{"compound": "AlSBr", "space_group": "No. 12", "method": "r²SCAN+rVV10", "magnitude of CQ(S) [MHz]": 6.39, "highest nuclear quadrupole resonance frequency of sulfur [MHz]": 3.62, "electric field gradient Vzz at Br [×10²¹ V/m²]": 31.6, "(Vxx − Vyy)/Vzz at the Br site": 0.20, "magnitude of CQ(Br) [MHz]": 236, "highest nuclear quadrupole resonance frequency of bromine [MHz]": 119}
{"compound": "TiCoGa5", "space_group": "No. 123", "method": "r2SCAN meta-GGA", "⟨V_Bader⟩(Ti) [Å^3]": 11.0, "⟨V_Bader⟩(Co) [Å^3]": 13.2, "⟨V_Bader⟩(Ga) [Å^3]": 16.1}
{"compound": "Ce2BeSiC", "space_group": "No. 11", "method": "r2SCAN meta-GGA", "minimum Be–C interatomic distance [Å]": 1.72, "minimum Be–Si interatomic distance [Å]": 2.30, "minimum Ce–C interatomic distance [Å]": 2.42}
{"compound": "BaIn", "space_group": "No. 65", "method": "r2SCAN meta-GGA", "spectral extent of optical hyperbolicity [eV]": 0.00, "mean interband ε″ (800–2500 nm)": 23}
{"compound": "Sr2Pd2Sn", "space_group": "No. 43", "method": "r2SCAN meta-GGA", "plasmonic quality factor −ε1/ε2 at 633 nm": 0.43, "solar energy absorption of an opaque layer [%]": 43, "visible light transmittance of a 10 nm film [%]": 36, "spectral extent of optical hyperbolicity [eV]": 0.00, "mean interband ε″ (800–2500 nm)": 38}
{"compound": "BaSrOSe", "space_group": "No. 29", "method": "r²SCAN+rVV10", "formation energy from the elements [eV/atom]": -2.6}
{"compound": "EuAl2Si2O8", "space_group": "No. 147", "method": "r2SCAN meta-GGA", "minimum Si–O interatomic distance [Å]": 1.59, "minimum Al–O interatomic distance [Å]": 1.70, "minimum Eu–O interatomic distance [Å]": 2.60}
{"compound": "Ca2Mg2Zn15", "space_group": "No. 166", "method": "r2SCAN meta-GGA", "magnitude of CQ(Mg) [MHz]": 3.14, "highest nuclear quadrupole resonance frequency of magnesium [MHz]": 0.941}